DFT results

[r2SCAN+rVV10] wurtzite AlN co-doped with 25% Mg and 25% Zr on the cation sublattice, with the dopants restricted to every other basal plane, stress-free, Al24Mg12Zr12N48 cell: longitudinal sound velocity v_33^D = 7.83 km/s